{"formula": "clean a-HfO2 surface", "case": "reaction [C6H6N]* + Ru(tmm)(CO)3 → [C6H6N]Ru(tmm)(CO)2* + CO (Ru(tmm)(CO)3 = tricarbonyl(trimethylenemethane)ruthenium) at a full inhibitor layer of aniline (bound by aniline → C6H6N* + H*; 1.7 per nm²), supercell area of 1.19 nm²", "xc": "r²SCAN+rVV10", "remark": "an unconfirmed saddle; one patch of a glass that a learned potential made", "transition-state Ru–N distance (reacting atoms) [Å]": 3.03, "transition-state Ru–C distance (reacting atoms) [Å]": 2.71}
{"formula": "methyl-terminated amorphous SiO2 with residual OH (2.8 Si-CH3 and 1.4 OH per nm²), a model of SiOCH", "case": "reaction [C7H18NO2Si]* + Ru(tmm)(CO)3 → [C7H18NO2Si]Ru(tmm)(CO)2* + CO (Ru(tmm)(CO)3 = tricarbonyl(trimethylenemethane)ruthenium) at a full inhibitor layer of (3-aminopropyl)triethoxysilane (bound by APTES + H* → SiC7H18NO2* + C2H6O; 0.7 per nm²), supercell area of 1.45 nm²", "xc": "r²SCAN+rVV10", "remark": "an unconfirmed saddle; one patch of a glass that a learned potential made; the slab may have a lower form", "transition-state Ru–N distance (reacting atoms) [Å]": 2.80, "transition-state Ru–C distance (reacting atoms) [Å]": 2.49}
{"formula": "clean TiN (100) facet", "case": "reaction [C5H8N]* + Ru(tmm)(CO)3 → [C5H8N]Ru(tmm)(CO)2* + CO (Ru(tmm)(CO)3 = tricarbonyl(trimethylenemethane)ruthenium) at a full inhibitor layer of pentanenitrile (bound by BuCN → C5H8N* + ½ H2; 2.8 per nm²), less one molecule per cell,, supercell area of 1.78 nm²", "xc": "r²SCAN+rVV10", "remark": "an unconfirmed saddle", "transition-state Ru–N distance (reacting atoms) [Å]": 2.92, "transition-state Ru–C distance (reacting atoms) [Å]": 2.70}